{"compound": "non-crystalline In-Ga oxide of metal composition In:Ga = 2:1", "system": "In atom (bonded to 6 O; 2.61 Å from the defect) at interstitial H (charge -1; as a hydroxyl; nearest metals In at 2.4 Å, In at 2.5 Å, In at 2.6 Å, Ga at 2.8 Å and In at 3.1 Å)", "method": "LAK on r²SCAN geometries", "remark": "such values missed their lab check, which had only other elements; a learned potential made the glass; the structure isn't a minimum in HSE06; it may ionize in a larger cell; metals trap two of the electrons, and in HSE06 such forms are almost never as stable as charge +1", "quadrupole coupling C_Q of ¹¹⁵In [MHz]": 234}
{"compound": "reaction Ir(cod)Cp(g) + 26 H2O(g) → Ir(s) + 13 CO2(g) + 69/2 H2(g)", "system": "cod: 1,5-cyclooctadiene", "method": "ωB97M(2) with measured sublimation enthalpies", "remark": "the same calculation in ωB97M-V missed its lab check", "reaction enthalpy at 298 K [eV]": 10.52}
{"compound": "In-Ga-Zn oxide (amorphous, 4:1:1 metal atomic ratio)", "system": "In atom (bonded to 6 O at 2.05 to 2.35 Å), defect-free, quenched sample 2", "method": "r²SCAN with semicore states", "remark": "such values missed their lab check, which had only other elements; a learned potential made the glass; the sign means little, as η is near 1", "quadrupole coupling C_Q of ¹¹⁵In [MHz]": -236}
{"compound": "beta-silicon nitride", "space_group": "P6_3/m", "system": "O substituting for N adjacent to a missing N atom, charge +1, spin 1/2, on the N site with 3 Si at a mean 1.73 Å and the N site with 3 Si at a mean 1.74 Å, about Cs symmetry", "method": "DD-PBE0 on HSE06 geometries", "remark": "this charge is never the stable one", "net spin on all the N atoms [electrons]": 0.31, "net spin on all the O atoms [electrons]": 0.04, "net spin on all the Si atoms [electrons]": 0.66}
{"compound": "a free-standing (001) film of 6 cation layers cut from tetragonal (P42/nmc) ZrO2", "system": "indexed on a 3.6 × 3.6 × 5.2 Å cell, with 1 × (O replaced by 2 Cl) on each face per 26 Å² cell", "method": "one-shot HSE06 on r²SCAN+rVV10 orbitals and geometries", "remark": "not checked against measurements; it may have no barrier to the lower form; only metastable; the k-mesh can miss a band edge", "electron affinity (from the bulk band edge, mean of both faces) [eV]": 4.34}
{"compound": "thermal ALD of RuAl on Al-terminated RuAl(100) from Ru(chd)(CO)3, then AlH(CH3)2", "system": "doses: 10 Pa for 2 s then 100 Pa for 10 s, with 5 s purges, chd: 1,3-cyclohexadiene", "method": "a mean-field microkinetic model on rev-vdW-DF2 (worse than guessing on published processes)", "remark": "this model missed its lab check; growth from the precursor alone may be false; the model has no sink for the precursor's carbon, so any that stays limits growth; some by-products' volatility is assumed; the cycles deposit an excess of the co-reactant's metal, with solid Al2O3 favoured; the co-reactant alone keeps depositing its own metal", "net Al growth per cycle (300 °C) [atoms/nm²]": 24, "net Ru growth per cycle (300 °C) [atoms/nm²]": 0.00}
{"compound": "loss of a C atom from CHCCCHCHC* to the Ni/Si-terminated NiSi(111) surface, leaving CHCHCCCH* + C*", "method": "harmonic transition-state theory on r²SCAN+rVV10//rev-vdW-DF2", "remark": "the same calculation in rev-vdW-DF2 missed its lab check on barriers", "log10 of the forward rate constant in s⁻¹ (200 °C)": -1.2, "log10 of the forward rate constant in s⁻¹ (300 °C)": 1.3, "log10 of the forward rate constant in s⁻¹ (400 °C)": 3.1}
{"compound": "non-crystalline In-Zn oxide of metal composition In:Zn = 1:5", "system": "Zn atom (bonded to 4 O at 2.00 to 2.05 Å), defect-free, quenched sample 1", "method": "r²SCAN with semicore states", "remark": "such values missed their lab check; a learned potential made the glass", "quadrupole coupling C_Q of ⁶⁷Zn [MHz]": -16.0}
{"compound": "amorphous In-Ga-Zn oxide (In:Ga:Zn = 1:3:6)", "system": "O vacancy (charge +1; the missing O was bonded to 1 Ga and 3 Zn; nearest metals Zn at 1.7 Å, Zn at 2.0 Å, Zn at 2.6 Å, Ga at 2.7 Å and Ga at 3.4 Å)", "method": "DFT-r2SCAN", "remark": "not checked against measurements; a learned potential made the glass; this form is never the stable one in HSE06", "standard deviation of the whole ESR pattern from In, Ga and H hyperfine splittings [mT]": 3.4, "standard deviation of the whole ESR pattern from In, Ga and H hyperfine splittings (without the nucleus that adds most) [mT]": 2.7, "participation ratio of the spin (as a share of a cell of about 150 atoms)": 0.048}
{"compound": "O-site N dopant in amorphous InGaZnO (In/Ga/Zn = 1/1/2)", "system": "at an O site originally bonded to Ga at 1.86 Å, Ga at 1.88 Å, Zn at 1.99 Å, Fermi level at the conduction band minimum, against ½N2 and ½O2", "method": "HISS", "remark": "a learned potential made the glass; not checked against measurements, and a related check on crystals missed; a single hole may be bound too weakly; one site in one model", "formation energy (charge 0) [eV]": 4.53}
{"compound": "trivanadium silicide", "space_group": "Pm-3n", "system": "randomly distributed Si vacancies, 6.2 per 100 lattice sites, or 25% of the Si sites", "method": "DFT-PBEsol", "remark": "many defects may have changed form on relaxing", "density [g/cm³]": 5.93, "volume change from the perfect crystal with as many sites (uncertain by 0.5 points or more) [%]": -3.1}
{"compound": "amorphous InGaZnO4", "system": "Ga atom (bonded to 4 O; 3.75 Å from the defect) at interstitial H (charge +1; as a hydroxyl; nearest metals Zn at 2.4 Å, In at 2.7 Å, In at 2.9 Å, Zn at 2.9 Å and In at 2.9 Å)", "method": "HSE06 on r²SCAN geometries", "remark": "such values missed their lab check; a learned potential made the glass; includes a lasting rearrangement of the glass; the sign means little, as η is near 1", "quadrupole coupling C_Q of ⁷¹Ga [MHz]": 12.1}
{"compound": "clean (0001) facet of Ru", "system": "reaction HfCpCl3 → Hf(C5H5)Cl2* + Cl* (HfCpCl3 = trichloro(cyclopentadienyl)hafnium) at a full inhibitor layer of aniline (bound by aniline → C6H6N* + ½ H2; 1.9 per nm²), less one molecule per cell,, 1.57 nm² cell", "method": "r²SCAN+rVV10", "remark": "an unconfirmed saddle", "Bader charge of the reacting Ru atom at the transition state [e]": 0.04, "Bader charge of the reacting Hf atom at the transition state [e]": 2.02, "Bader charge of the reacting Cl atom at the transition state [e]": -0.61}
{"compound": "fcc Cu(111) / fcc Rh(111) interface", "system": "listed from the bottom up, matched at 13:12 surface cells, strained by up to 1.1%, each crystal's close-packed rows turned from the last one's by 16°", "method": "DFT-PBEsol", "remark": "the same calculation in r2SCAN missed its lab check; an idealized interface", "work of adhesion (between the lower Cu and the upper Rh) [J/m²]": 3.48}
{"compound": "Al + Tc system (two neutral atoms in free space)", "system": "lowest electronic state found, spin-unrestricted", "method": "scalar-relativistic r²SCAN", "remark": "spin-contaminated, so the true ground state's may differ", "net number of unpaired spins (0.7 Å apart)": 0.00, "net number of unpaired spins (0.8 Å apart)": 0.00, "net number of unpaired spins (2.2 Å apart)": 4}
{"compound": "a free-standing (110) film of 5 cation layers cut from rock salt (Fm-3m) ZnO", "system": "bare", "method": "one-shot HSE06 on r²SCAN+rVV10 orbitals and geometries", "remark": "not checked against measurements", "energy of the crystal that it was cut from relative to the bulk wurtzite (P63mc) phase [meV per cation]": 256.7}